Computed values

r2SCAN meta-GGA predicts that CoGaMnPd (F-43m) has a reflectance trough wavelength of 430 nm and a R_min at the reflectivity dip of 39 %.
r2SCAN meta-GGA gives Ag2GeMg (P4/mmm) a reflectance trough wavelength of 710 nm and a R_min at the reflectivity dip of 60 %.
r2SCAN meta-GGA gives ScPd4Sn (C2/m) a reflectance trough wavelength of 500 nm and a R_min at the reflectivity dip of 42 %.
r2SCAN meta-GGA gives TiFePdGa (F-43m) a reflectance trough wavelength of 670 nm and a R_min at the reflectivity dip of 48 %.
r2SCAN meta-GGA predicts that LaNiPdGe2 (I-4m2) has a reflectance trough wavelength of 660 nm and a R_min at the reflectivity dip of 38 %.
r2SCAN meta-GGA predicts that Ga2HfPd3 (P-3m1) has a reflectance trough wavelength of 410 nm and a R_min at the reflectivity dip of 39 %.
r2SCAN meta-GGA predicts that Al2CaGa6 (Immm) has a reflectance trough wavelength of 720 nm and a R_min at the reflectivity dip of 65 %.
r2SCAN meta-GGA gives MgPd3Sn4Sr2 (P-4m2) a reflectance trough wavelength of 440 nm and a R_min at the reflectivity dip of 26 %.
r2SCAN meta-GGA gives InPdRhTi (F-43m) a reflectance trough wavelength of 520 nm and a R_min at the reflectivity dip of 42 %.
r2SCAN+rVV10 predicts that Ac2BrNi2 (R-3m) has a reflectance trough wavelength of 420 nm and a R_min at the reflectivity dip of 37 %.
r2SCAN meta-GGA predicts that AuMg2PtSc2Zn2 (P-4m2) has a reflectance trough wavelength of 460 nm and a R_min at the reflectivity dip of 34 %.
r2SCAN meta-GGA gives La3CuN (Pnma) a reflectance trough wavelength of 400 nm and a R_min at the reflectivity dip of 30 %.
r2SCAN meta-GGA predicts that La2Pd2GeP (P-6m2) has a reflectance trough wavelength of 520 nm and a R_min at the reflectivity dip of 34 %.
r2SCAN+rVV10 gives Cu2GeSTe3Zn (Cm) a reflectance trough wavelength of 610 nm and a R_min at the reflectivity dip of 29 %.
r2SCAN meta-GGA predicts that AlLaMg (P63/mmc) has a reflectance trough wavelength of 670 nm and a R_min at the reflectivity dip of 57 %.
r2SCAN meta-GGA gives InMgY2 (P4/mmm) a reflectance trough wavelength of 420 nm and a R_min at the reflectivity dip of 50 %.
r2SCAN meta-GGA gives HPSrTc (P4/nmm) a reflectance trough wavelength of 700 nm and a R_min at the reflectivity dip of 28 %.
r2SCAN meta-GGA predicts that Ni2RuSc8 (C2/m) has a reflectance trough wavelength of 510 nm and a R_min at the reflectivity dip of 45 %.
r2SCAN meta-GGA predicts that Ba2CuAu6Si (R-3m) has a reflectance trough wavelength of 560 nm and a R_min at the reflectivity dip of 46 %.
r2SCAN meta-GGA predicts that HfRu2Si (P4/mmm) has a reflectance trough wavelength of 420 nm and a R_min at the reflectivity dip of 43 %.
r2SCAN meta-GGA gives AlPt2RhSn2Y3 (Amm2) a reflectance trough wavelength of 740 nm and a R_min at the reflectivity dip of 45 %.
r2SCAN meta-GGA predicts that Al6CaGa2 (P4/mmm) has a reflectance trough wavelength of 700 nm and a R_min at the reflectivity dip of 70 %.
r2SCAN meta-GGA predicts that Au2ZnAl6 (Immm) has a reflectance trough wavelength of 660 nm and a R_min at the reflectivity dip of 30 %.
r2SCAN meta-GGA predicts that PtRhVW (Pmmm) has a reflectance trough wavelength of 410 nm and a R_min at the reflectivity dip of 57 %.
r2SCAN meta-GGA predicts that Rh2GaAl (Fm-3m) has a reflectance trough wavelength of 550 nm and a R_min at the reflectivity dip of 41 %.
r2SCAN meta-GGA predicts that Al4Y3 (Immm) has a reflectance trough wavelength of 390 nm and a R_min at the reflectivity dip of 43 %.
r2SCAN+rVV10 predicts that Bi2CaMn (P4/nmm) has a reflectance trough wavelength of 600 nm and a R_min at the reflectivity dip of 35 %.
r2SCAN meta-GGA gives MoTa2Ti6 (P-3) a reflectance trough wavelength of 400 nm and a R_min at the reflectivity dip of 53 %.
r2SCAN+rVV10 predicts that AuSn5Te4 (I4/mmm) has a reflectance trough wavelength of 550 nm and a R_min at the reflectivity dip of 67 %.
r2SCAN meta-GGA gives Zr2Rh2Sn (P4/mbm) a reflectance trough wavelength of 480 nm and a R_min at the reflectivity dip of 48 %.
r2SCAN+rVV10 predicts that BiInSe2 (R-3m) has a reflectance trough wavelength of 450 nm and a R_min at the reflectivity dip of 51 %.
r2SCAN meta-GGA predicts that MoTi5 (P4/mmm) has a reflectance trough wavelength of 520 nm and a R_min at the reflectivity dip of 47 %.